DFT results

amorphous Ga2O3, Ga atom (bonded to 4 O; to 5 O without the defect; 2.27 Å from the defect) at an O vacancy holding one H (charge +1; as H on metal; the missing O was bonded to 3 Ga; nearest metals Ga at 1.8 Å, Ga at 2.2 Å, Ga at 2.3 Å, Ga at 3.1 Å and Ga at 3.6 Å) by r2SCAN (remark: not checked against measurements; a learned potential made the glass; without the cell's charged background, about 0.2 eV higher per unit of positive charge; with the core hole its sign may differ) => Ga 1s binding energy shift in the initial-state approximation, relative to the Ga mean in the pristine film 0.55 eV, defect-induced initial-state shift in the Ga 1s binding energy of the same atom 0.47 eV
non-crystalline Ga-Zn oxide of metal composition Ga:Zn = 1:1, Ga atom (bonded to 5 O; 3.95 Å from the defect) at an O vacancy holding one H (charge +1; as H on metal; the missing O was bonded to 1 Ga and 3 Zn; nearest metals Zn at 2.0 Å, Zn at 2.0 Å, Ga at 2.1 Å, Zn at 2.1 Å and Ga at 3.2 Å) by r2SCAN (remark: not checked against measurements; a learned potential made the glass; without the cell's charged background, about 0.2 eV higher per unit of positive charge; with the core hole its sign may differ) => Ga 1s binding energy shift in the initial-state approximation, relative to the Ga mean in the pristine film -0.24 eV, defect-induced initial-state shift in the Ga 1s binding energy of the same atom -0.10 eV
non-crystalline Ga-Zn oxide of metal composition Ga:Zn = 5:1, Ga atom (bonded to 4 O; 3.60 Å from the defect) at an O vacancy holding two H (charge +2; as one H on metal and a hydroxyl; the missing O was bonded to 3 Ga; nearest metals Ga at 1.9 Å, Ga at 2.0 Å, Ga at 2.1 Å, Zn at 3.0 Å and Ga at 3.1 Å) by r2SCAN (remark: not checked against measurements; a learned potential made the glass; without the cell's charged background, about 0.2 eV higher per unit of positive charge; with the core hole its sign may differ) => Ga 1s binding energy shift in the initial-state approximation, relative to the Ga mean in the pristine film 0.34 eV, defect-induced initial-state shift in the Ga 1s binding energy of the same atom -0.04 eV
non-crystalline In-Ga oxide of metal composition In:Ga = 1:5, Ga atom (neighbours O at 1.85, 1.86, 1.90 and 2.21 Å; H at 1.67 Å; nearest metal Ga at 2.94 Å; 1.67 Å from the defect) at an O vacancy holding two H (charge 0; as two H on metals; the missing O was bonded to 3 Ga; nearest metals Ga at 1.9 Å, Ga at 1.9 Å, Ga at 2.1 Å, Ga at 3.1 Å and Ga at 3.6 Å) by r2SCAN (remark: not checked against measurements; a learned potential made the glass; with the core hole its sign may differ) => Ga 1s binding energy shift in the initial-state approximation, relative to the Ga mean in the pristine film 0.04 eV, defect-induced initial-state shift in the Ga 1s binding energy of the same atom 0.12 eV
amorphous In-Ga oxide (In:Ga = 1:2), Ga atom (bonded to 4 O; 2.84 Å from the defect) at interstitial H (charge +1; as a hydroxyl; nearest metals Ga at 2.4 Å, In at 2.8 Å, Ga at 2.8 Å, In at 3.0 Å and Ga at 3.1 Å) by r2SCAN (remark: not checked against measurements; a learned potential made the glass; without the cell's charged background, about 0.2 eV higher per unit of positive charge; with the core hole its sign may differ) => Ga 1s binding energy shift in the initial-state approximation, relative to the Ga mean in the pristine film -0.02 eV, defect-induced initial-state shift in the Ga 1s binding energy of the same atom 0.17 eV
In-Ga-Zn oxide (amorphous, 1:3:2 metal atomic ratio), Ga atom (bonded to 4 O; 3.33 Å from the defect) at interstitial H (charge +1; as a hydroxyl; nearest metals Ga at 2.5 Å, Ga at 2.5 Å, Ga at 3.3 Å, Zn at 3.4 Å and Ga at 3.5 Å) by r2SCAN (remark: not checked against measurements; a learned potential made the glass; without the cell's charged background, about 0.2 eV higher per unit of positive charge; with the core hole its sign may differ) => Ga 1s binding energy shift in the initial-state approximation, relative to the Ga mean in the pristine film 0.34 eV, defect-induced initial-state shift in the Ga 1s binding energy of the same atom 0.07 eV
non-crystalline In-Ga oxide of metal composition In:Ga = 1:1, Ga atom (bonded to 5 O; 3.39 Å from the defect) at an O vacancy holding one H (charge +1; as H on metal; the missing O was bonded to 1 In and 2 Ga; nearest metals Ga at 1.6 Å, In at 2.2 Å, Ga at 2.8 Å, In at 3.4 Å and Ga at 3.6 Å) by r2SCAN (remark: not checked against measurements; a learned potential made the glass; includes a lasting rearrangement of the glass; without the cell's charged background, about 0.2 eV higher per unit of positive charge; with the core hole its sign may differ) => Ga 1s binding energy shift in the initial-state approximation, relative to the Ga mean in the pristine film 0.11 eV, defect-induced initial-state shift in the Ga 1s binding energy of the same atom 0.23 eV
non-crystalline Ga-Zn oxide of metal composition Ga:Zn = 2:1, Ga atom (bonded to 4 O and 1 H; to 5 O without the defect; 1.76 Å from the defect) at interstitial H (charge -1; as H on metal; nearest metals Ga at 1.7 Å, Ga at 1.8 Å, Zn at 2.7 Å, Zn at 3.0 Å and Ga at 3.1 Å) by r2SCAN (remark: not checked against measurements; a learned potential made the glass; usually not the lowest form at this charge; without the cell's charged background, about 0.2 eV higher per unit of positive charge; with the core hole its sign may differ) => Ga 1s binding energy shift in the initial-state approximation, relative to the Ga mean in the pristine film -0.17 eV, defect-induced initial-state shift in the Ga 1s binding energy of the same atom -0.34 eV
In-Ga-Zn oxide (amorphous, 2:1:3 metal atomic ratio), Ga atom (bonded to 5 O; 2.95 Å from the defect) at interstitial H (charge -1; as H on metal; nearest metals Zn at 1.6 Å, In at 1.9 Å, Zn at 2.4 Å, Zn at 2.5 Å and Ga at 2.9 Å) by r2SCAN (remark: not checked against measurements; a learned potential made the glass; usually not the lowest form at this charge; without the cell's charged background, about 0.2 eV higher per unit of positive charge; with the core hole its sign may differ) => Ga 1s binding energy shift in the initial-state approximation, relative to the Ga mean in the pristine film -0.18 eV, defect-induced initial-state shift in the Ga 1s binding energy of the same atom -0.06 eV
In-Ga-Zn oxide (amorphous, 2:3:1 metal atomic ratio), Ga atom (bonded to 4 O; 2.47 Å from the defect) at an O vacancy holding two H (charge +2; as one H on metal and a hydroxyl; the missing O was bonded to 1 In and 2 Ga; nearest metals Ga at 1.8 Å, In at 2.2 Å, Ga at 2.5 Å, Ga at 3.4 Å and Ga at 3.8 Å) by r2SCAN (remark: not checked against measurements; a learned potential made the glass; without the cell's charged background, about 0.2 eV higher per unit of positive charge; with the core hole its sign may differ) => Ga 1s binding energy shift in the initial-state approximation, relative to the Ga mean in the pristine film 0.14 eV, defect-induced initial-state shift in the Ga 1s binding energy of the same atom 0.47 eV
melt-quenched amorphous InGaZnO4 (quench rate 3 K/ps), Ga atom (bonded to 4 O; 3.31 Å from the defect) at an O vacancy (charge +2; the missing O was bonded to 2 In and 1 Ga; nearest metals In at 2.0 Å, Ga at 2.1 Å, Ga at 2.5 Å, In at 2.7 Å and Ga at 3.3 Å) by r2SCAN (remark: not checked against measurements; a learned potential made the glass; without the cell's charged background, about 0.2 eV higher per unit of positive charge; with the core hole its sign may differ) => Ga 1s binding energy shift in the initial-state approximation, relative to the Ga mean in the pristine film 0.01 eV, defect-induced initial-state shift in the Ga 1s binding energy of the same atom -0.21 eV
In-Ga-Zn oxide (amorphous, 1:4:1 metal atomic ratio), Ga atom (bonded to 4 O; 3.43 Å from the defect) at interstitial H (charge -1; as a hydroxyl; nearest metals Ga at 2.3 Å, Zn at 2.6 Å, Ga at 2.6 Å, In at 2.8 Å and Zn at 2.9 Å) by r2SCAN (remark: not checked against measurements; a learned potential made the glass; metals trap two of the electrons, and in HSE06 such forms are almost never as stable as charge +1; includes a lasting rearrangement of the glass; without the cell's charged background, about 0.2 eV higher per unit of positive charge; with the core hole its sign may differ) => Ga 1s binding energy shift in the initial-state approximation, relative to the Ga mean in the pristine film -0.06 eV, defect-induced initial-state shift in the Ga 1s binding energy of the same atom 0.04 eV
In-Ga-Zn oxide (amorphous, 4:1:1 metal atomic ratio), Ga atom (neighbours O at 1.80, 1.83 and 1.90 Å; H at 1.69 Å; nearest metal Zn at 2.87 Å; 1.6 Å from the defect) at an O vacancy holding one H (charge +1; as H on metal; the missing O was bonded to 2 In, 1 Ga and 1 Zn; nearest metals Ga at 1.6 Å, Zn at 2.1 Å, In at 2.4 Å, In at 2.5 Å and Ga at 3.2 Å) by r2SCAN (remark: not checked against measurements; a learned potential made the glass; without the cell's charged background, about 0.2 eV higher per unit of positive charge; with the core hole its sign may differ) => Ga 1s binding energy shift in the initial-state approximation, relative to the Ga mean in the pristine film 0.24 eV, defect-induced initial-state shift in the Ga 1s binding energy of the same atom 0.31 eV
In-Ga-Zn oxide (amorphous, 3:2:1 metal atomic ratio), Ga atom (neighbours O at 1.87, 1.88, 1.90, 1.91 and 2.15 Å; nearest metal Zn at 3.02 Å), defect-free, quenched sample 6 by r2SCAN (remark: not checked against measurements; a learned potential made the glass) => Ga 1s binding energy shift in the initial-state approximation, relative to the Ga mean in the pristine film -0.10 eV